DFT results

crystal & symmetry & case & method & remark & result \\
\hline
Ir2CoZn & I-4m2 & (100) surface, 9.2 Å film & HSE12s & - & net spin moment 0.67 μ_B/atom \\
InIr₂W & P4/mmm & (110)-oriented surface, 4.0 Å thick & HSE06 & doubtful: it includes the strain energy of another functional's geometry & γ_surf 2.48 J/m^2 \\